Compound & Space group & System & Method & Result \\
\hline
MnPt$_{6}$Sb & No. 225 & - & r²SCAN & density 17.71 g/cm^3; formation energy with respect to competing phases 50 meV/atom; E$_{coh}$ 5.33 eV per atom; total DOS at the Fermi energy 0.66 per eV per atom \\
ErTa$_{2}$N$_{4}$ & No. 62 & - & r²SCAN & V/N 11.6 Å³ per atom \\
Ba3Te4O11 & P-1 & (110) surface & r2SCAN+rVV10 & γ$_{surf}$ 0.55 J m-2 \\
Cu7GaAl4 & P-1 & interstitial H & r²SCAN & H binding energy (one added atom) -0.93 eV; effective volume of one added hydrogen atom 4.6 Å^3; net spin moment change of the simulation cell after inserting one hydrogen atom 0.00 μ_B \\
CuCrF$_{6}$ & No. 148 & - & r2SCAN+U & calculated smallest direct gap 0.66 eV \\
AgAuSe & C2/m & (20-1) surface & r²SCAN & γ$_{surf}$ 0.36 J m-2 \\
Tb$_{2}$Ir$_{2}$Hg & No. 15 & (101) slab & r²SCAN & vacuum work function 3.69 eV \\
Sm$_{3}$Pd$_{7}$Ga$_{4}$ & No. 12 & (112) slab & RPBE & C adsorption energy (RPBE) 3.07 eV \\
LaZn2PN4 & I-42m & - & an optimally tuned hybrid (PBE-based, with a spin-orbit correction) & calculated band gap indirectness (E$_{dir}$ − E$_{g}$) from the optimally tuned hybrid 0.54 eV \\
Pt2Mo-type VNi$_{2}$ & No. 71 & - & r²SCAN & total magnetic moment per atom 0.00 μB/atom \\
Li$_{3}$Cd$_{3}$Sn & No. 176 & - & r²SCAN & shear modulus μ 24 GPa; Young's modulus E 60 GPa \\
K$_{4}$CdAs$_{2}$ & No. 166 & - & an optimally tuned hybrid (PBE-based, with a spin-orbit correction) & calculated band gap indirectness (E$_{dir}$ − E$_{g}$) from the optimally tuned hybrid 0.01 eV \\